Calculated properties

## hexagonal GaN, Be_Ga-H_i associate, charge 0, atom: N with 1 H at 1.01 Å and 3 Ga at 1.94 Å, 1.0 Å from the defect
PBEsol ΔSCF on r2SCAN geometries results
remark: such values missed their lab check
core-level N 1s binding-energy shift (relative to the perfect crystal): 0.69 eV